We ran HSE06 on C14 ReBe2 (remark: not checked against measurements) and found that its Fermi surface area (both spin channels included) is 32.3 Å⁻², its mean Fermi velocity vF is 7.32 ×10⁵ m/s and its electronic density of states at the Fermi energy, N(EF) is 0.295 states/(eV atom).
We ran r2SCAN+rVV10 on the reaction [C5H14NSi]* + HfCp(NMe2)3 → NMe2* + [C5H14NSi]Hf(C5H5)(NMe2)2* (HfCp(NMe2)3 = (cyclopentadienyl)tris(dimethylamido)hafnium) at a full inhibitor layer of (dimethylamino)trimethylsilane (bound by SiMe3(NMe2) → SiC5H14N* + ½ H2; 2.0 per nm²) on bare W(110) (1.48 nm² cell) (remark: not checked against measurements; from a constrained structure, not a true saddle) and found that its apparent activation energy relative to the separated reactants is 2.50 eV and its transition-state energy relative to the adsorbed state is 3.18 eV.
When one N atom replacing one O atom in a-InGaZnO4 at a reduced density of 5.53 g/cm³ (host O site with Zn/Ga/In/In neighbours originally at 1.82/1.90/2.21/2.49 Å, EF at CB minimum, w.r.t. ½N2 and ½O2) is calculated with r2SCAN (remark: a learned potential made the glass; not checked against measurements, and a related check on crystals missed; one site in one model; the holes would rather be in the valence band), the energy required to form the defect in charge state +1 is 6.18 eV.
We ran rev-vdW-DF2 on the reaction Ti(HI)(NH)I2* → Ti(NH)I2* + HI* on N/Ti-terminated TiN(100) (remark: this method puts whole depositions too far uphill) and found that its reaction energy E_rxn, non-interacting separate adsorbates is 0.07 eV.
We ran r2SCAN+rVV10 on the band of the torsion of NH2 bonded to Mo (one mode per cell) at the reacting site after the step N-MoCl4* + NH3 → N-MoCl3(NH2)* + HCl (earlier: MoCl5 binds at N-H and loses Cl as HCl; one surface proton had also moved) on (0001) face of beta-Si3N4 carrying 6.0 NH2 sites and 6.0 NH sites per nm² (1.5 nm² surface cell) (remark: not checked against measurements; the product may have lower forms; less sure, as it couples to atoms that were held) and found that its IR intensity per cell with the field normal to the surface is 1.0 km/mol.
We ran rev-vdW-DF2//r2SCAN+rVV10 on the reaction N (adatom) + As (top layer) → N (top layer) + As (adatom) (an adatom's exchange into the top layer) on clean InAs(110) (1.57 nm² cell) (remark: not checked against measurements) and found that its activation energy from an intermediate is 0.84 eV and its reverse activation barrier with an intermediate as starting state is 0.99 eV.
When the reaction O-[C3H9Si]* + MoCl5 → O-MoCl4* + [C3H9Si]Cl at a full inhibitor layer of (dimethylamino)trimethylsilane (bound by SiMe3(NMe2) + H* → SiC3H9* + C2H7N; 0.7 per nm²) on SiOCH, modeled as methylated amorphous SiO2 with 2.8 Si-CH3 and 1.4 OH per nm² (surface cell area 1.45 nm², p = 10 Pa) is calculated with transition-state theory on r2SCAN+rVV10 (remark: not checked against measurements; one patch of a glass that a learned potential made; the slab may have a lower form; with estimated vibrations), the Ea(from adsorbed state, 400 °C) in the Arrhenius rate law is 1.81 eV, the log10 of the pre-exponential factor for the reaction from the adsorbed state in s⁻¹ at 400 °C is 11.8, the lg(k/s⁻¹) for the reaction starting from the adsorbed state, 400 °C is -1.8, the log10(k_rev/s⁻¹) at 400 °C is -1.8 and the decadic logarithm of the reaction probability per incident molecule at 400 °C is -15.3.
We ran RPBE//rev-vdW-DF2 on CH3C(CH)NCHC* → CH3C(CH)N* + CHC* on Si-terminated CoSi2(111) and found that its Ea from the adsorbed reactant is 1.32 eV.
When an isolated pair of neutral S and V atoms (lowest electronic state found, head-on collision, by centre-of-mass energy) is calculated with scalar-relativistic MP2 (remark: not checked against measurements; less sure, as one determinant describes the pair poorly), the r_min(E = 30 eV) is 1.166 Å.
We ran LC-ωPBE-D3(BJ)/SMD//B3LYP-D4 on Si-N bond breaking in silicon oxynitride (modeled by the cluster Si(OSiH3)(NH2)2-NHSiH3) by H2O with assistance from H3PO4 in aqueous solution (3 extra explicit H2O, [etchant] = 1 M, associative pathway) (remark: this method missed its lab check) and found that its free energy ΔG of the fourth reaction intermediate referenced to infinitely separated reactants (adduct, 25 °C) is -55.7 kJ/mol, its ΔG(TS5, Si-O breaking) at 25 °C relative to separated reactants is -25.8 kJ/mol, its Gibbs free energy of the fifth intermediate (adduct) relative to the separated reactants at 25 °C is -51.8 kJ/mol, its Gibbs energy of the sixth transition state relative to the separated reactants (2 H transfers, 25 °C) is -13.8 kJ/mol, its G_rel of intermediate 6 (adduct, 25 °C, zero at isolated reactants) is -19.2 kJ/mol and its Gibbs energy of the seventh transition state relative to the separated reactants (H transfer, 25 °C) is -17.7 kJ/mol.
When the reaction HfCl* + H* → Hf* + HCl* on Si-terminated HfSi(210) (axes b < c < a) is calculated with harmonic transition-state theory on optB88-vdW//rev-vdW-DF2 (remark: the same calculation in rev-vdW-DF2 missed its lab check on barriers; freeing the products takes more than this barrier; no saddle, and the path may rise further; a reactant or product has no intact minimum), the log₁₀(k1/s⁻¹), forward step, per site with θ = 1 for each adsorbed reactant, T = 200 °C is -13.6, the log₁₀(k1/s⁻¹), forward step, per site with θ = 1 for each adsorbed reactant, T = 300 °C is -8.7 and the log₁₀(k1/s⁻¹), forward step, per site with θ = 1 for each adsorbed reactant, T = 400 °C is -5.2.
When an O atom (of a hydroxyl; neighbours Zn at 2.01 Å (which has 4 O), Zn at 2.09 Å (5 O), In at 2.21 Å (6 O); H at 0.974 Å; 0.97 Å from the defect) at interstitial H (charge +1; as a hydroxyl; nearest metals Zn at 2.3 Å, Zn at 2.5 Å, Zn at 2.5 Å, In at 2.6 Å and Ga at 2.7 Å) in amorphous InGaZnO_x (In/Ga/Zn molar ratio 1/1/4) is calculated with r2SCAN ΔSCF (remark: a learned potential made the glass; without the cell's charged background, about 0.2 eV higher per unit of positive charge), the O 1s core-level binding energy shift relative to the O average in the defect-free film is 1.86 eV.
When the gas-phase dissociation AlMeF2⁻ → AlF2 + CH3⁻ is calculated with ωB97M-V//ωB97X-D3(BJ) (remark: not checked against measurements), the D(0 K) is 3.96 eV.
We ran PBEsol ΔSCF on r2SCAN+rVV10 geometries on an O atom (in C3H9HfO3; bonded to C and Hf) of the adsorbed product of the step O-H* + Hf(OMe)4 → O-Hf(OMe)3* + MeOH on surface-hydroxylated m-HfO2(-111) (2.3 OH_t and 2.3 OH_br per nm²) (adsorbate coverage of 0.76 per nm²) (remark: not checked against measurements; the product may have lower forms) and found that its O 1s CLS vs. the central O of C–O–Hf in gaseous Hf(OMe)4 is -0.10 eV.
When solid Pr(C5HMe4)3 (C5HMe4 has SMILES Cc1c(C)c(C)[cH-]c1C) (2 formula units per primitive cell of the R-3 molecular crystal) is calculated with r2SCAN-D4//rev-vdW-DF2 (remark: the same calculation in rev-vdW-DF2 missed its lab check on differences between like compounds; melting and decomposition are ignored; this method overstates metal-organics' vapor pressures, on average over tenfold), the log₁₀(P_sat/Pa) at 25 °C is -5.4, the log₁₀(P_sat/Pa) at 200 °C is 3.0, the log₁₀(P_sat/Pa) at 250 °C is 4.3, the log₁₀(P_sat/Pa) at 300 °C is 5.4 and the solid–vapour equilibrium temperature at 1 Torr is 446 K.
We ran binary-encounter-Bethe (BEB) theory on Hartree-Fock orbitals with an ωB97M-V threshold on gaseous Ni(O2CH) (name: (formato)nickel) (remark: not checked against measurements; Hartree-Fock's electronic state may differ from DFT's) and found that its total electron-impact ionization cross section Q_ion(10 eV) is 0.0358 Å², its total electron-impact ionization cross section Q_ion(12 eV) is 0.133 Å², its total electron-impact ionization cross section Q_ion(15 eV) is 0.717 Å², its total electron-impact ionization cross section Q_ion(20 eV) is 1.98 Å², its total electron-impact ionization cross section Q_ion(30 eV) is 4.19 Å² and its total electron-impact ionization cross section Q_ion(50 eV) is 6.48 Å².
When Sn on a lattice site neighboring H in an interstitial position in diamond-cubic germanium (total magnetic moment 0 μB for q = +1 and 1 μB for q = 0, metastable configuration at q = +1) is calculated with HISS (remark: one charge is never the lowest (negative U); the pair isn't bound at some charges; one charge would lose its carrier to a band; from an extrapolated curve; such barriers missed their lab check, and real ones can be far lower), the ΔEb for electron capture, q = +1 (classical, from potential energy curves along the configuration coordinate) is 1.70 eV.
We ran r2SCAN+rVV10 on Na/1H-WS2 free-standing monolayer with two adjacent top-face S monovacancies (one Na atom) (at the saddle point for penetration through the sheet) and found that its energy required to deform the sheet is 6.43 eV.
We ran HSE06 on Sb_Te defect in a free-standing 2H-MoTe2 monolayer (remark: the spin is unsure; such sites, shapes and spins missed their lab check) and found that its N_↑ − N_↓ (q = +1) is 2 μB.
When one W atom on free-standing monolayer 1H-WS2 with a vacancy of one W and all its six S neighbours is calculated with HSE06+rVV10 on r2SCAN+rVV10 geometries (remark: the same calculation in r2SCAN+rVV10 missed its lab check; includes a lasting relaxation of the sheet; the empty opening is metastable), the maximum binding energy over all sites, relative to the free atom (positive = bound) is 8.50 eV, the energy of the transition state for crossing the sheet, with the free atom as zero is -8.09 eV, the energy at the global minimum site vs. adatom on the pristine sheet is -7.14 eV and the energy at the through-sheet saddle point with respect to an adatom on the defect-free sheet is -6.74 eV.
When the exit-channel complex of the gas-phase RuCl2(CO)3 + BH3 → RuHCl(CO)3 + BH2Cl ligand exchange (total electron spin 0) is calculated with PW6B95-D3(BJ)//ωB97X-D3(BJ) (remark: not checked against measurements), the H_rel (298 K, separated reactants as zero) is -171.6 kJ/mol.
We ran r2SCAN+rVV10 on the etch step (*Ge)SiCl3 + *Ge-Cl → *Ge-*Ge + SiCl4(g) (SiCl4 leaving, with a neighbour's Cl; once the site has reacted with 2 Cl2; Ge in place of three of the site's Si neighbours) on Si(100)-(2×1), with one Cl on each dimer atom (1.18 nm² cell) (remark: this method missed its lab check on desorption; includes the strain of a crowded layer; other bonds change too) and found that its ΔE to the separated products is -1.00 eV.
We ran r2SCAN on an O vacancy (charge +1; the missing O was bonded to 2 In, 1 Ga and 1 Zn; nearest metals Ga at 1.8 Å, Zn at 1.9 Å, In at 2.7 Å, In at 2.7 Å and Zn at 3.3 Å) in amorphous InGaZnO_x (In/Ga/Zn molar ratio 2/1/2) (remark: not checked against measurements; a learned potential made the glass; this form is never the stable one in HSE06) and found that its rms width of the whole ESR spectrum from In, Ga and H hyperfine coupling is 38.9 mT, its standard deviation of the full EPR spectrum due to In, Ga and H hyperfine splittings excluding the largest-contributing nucleus is 10.8 mT and its spin PR (fraction of the ~160-atom supercell) is 0.057.
When tetragonal (P42/nmc) Hf0.5Zr0.5O2 with Gd on 3.12% of the cation sites and F on 1.56% of the anion sites (stress-free, one quasi-random Zr16Hf15GdO63F cell) is calculated with LDA (remark: the same calculation in r2SCAN+rVV10 missed its lab check), the ΔE vs. Pca2_1 is 37.0 meV per formula unit.
When the gas-phase reaction Al(Me-amd)I2 → Al(CH3)I2 + CH3NCNCH3 (Me-amd: N,N'-dimethylacetamidinate) is calculated with ωB97M(2)//PBE0-D3(BJ) (remark: the same calculation in ωB97M-V missed its lab check on main-group barriers; the saddle lies below the separated products; a bond opens before this saddle, over an unknown barrier), the activation enthalpy of an individual reaction step at 298 K is 258.9 kJ/mol.
When interstitial O in amorphous Ga-Zn oxide (Ga:Zn = 1:2) (at a site where it rests at charge 0 as a peroxide ion, with O bonded to Zn at 1.92 Å, Zn at 2.08 Å, and O bonded to Ga at 1.88 Å, Zn at 2.03 Å) is calculated with r2SCAN (remark: a learned potential made the glass; not checked against measurements, and a related check on crystals missed; a single hole may be bound too weakly; one site in one model; includes a lasting rearrangement of the glass), the effective U parameter (correlation energy) is 0.16 eV.
When an O atom (bonded to 3 Hf at 2.02 to 2.66 Å; 5.3 Å into the amorphous HfO2 from the SiO2/HfO2 interface nearest the channel's upper face) in a stack of HfO2/SiO2/Si(001) stack with La doping in the dielectric is calculated with HSE06 (remark: one small model of the interface), the IAO atomic charge of oxygen in the electronic ground state is -0.81 e.
When ruthenium at the Σ13 (431)[-111] symmetric tilt boundary of body-centered cubic Mo (1.01 nm² per solute atom) is calculated with RPBE (remark: only its sign in r2SCAN was checked against measurements), the free-surface minus interface segregation energy per solute atom (Rice-Wang, negative = embrittling), with the most stable site on either fracture surface is -0.02 eV.
We ran harmonic transition-state theory on RPBE//rev-vdW-DF2 on the reaction Ru(EtCp)2* → Ru(EtCp)* + (EtCp)* on Ru(0001) precovered with 10.1 H per nm² (supercell area of 1.59 nm²) (remark: the search may have missed a lower arrangement of the layer; DFT didn't follow the whole path; may be too fast, as any rise to the separated fragments isn't counted; the reactant is unbound in this method, so this means little) and found that its decadic logarithm of the forward rate coefficient in s⁻¹ at 200 °C is -5.2, its decadic logarithm of the forward rate coefficient in s⁻¹ at 300 °C is -2.0 and its decadic logarithm of the forward rate coefficient in s⁻¹ at 400 °C is 0.3.
When a Ba-on-Sn substitution in rutile stannic oxide (space group P42/mnm, tetragonal) is calculated with HSE06, the emission linewidth at 300 K for hole capture by the -2 charge state is 0.49 eV.
When the second transition state in the aqueous cleavage of the Si-O bond of Si(NHSiH3)(OSiH3)(OH)-OSiH3 (a cluster model of silicon oxynitride) by HF (3 further explicit waters, etchant at 1 mol/L, associative path; at this point: H transfer) is calculated with ωB97M-V/SMD//B3LYP-D4, the Wiberg bond index of the Si–O bond to the leaving group is 0.66, the IAO-derived charge of the silicon center is 1.86 e and the IAO atomic charge on the departing O atom is -1.01 e.
We ran r2SCAN with HSE06 band edges on a H-on-O substitution in alpha-tellurium dioxide (remark: this method missed its lab check) and found that its maximum stable charge state, q_max is 1 e and its q_min (lowest stable charge state) is -1 e.